DFT results

[PBE+SOC] Hf2Zr2CN3 in #65 (remark: doubtful: it includes the strain energy of another functional's geometry): excess enthalpy over a mechanical mixture of Cmmm Hf4CN3 and Cmmm Zr4CN3 = -6.172 meV per atom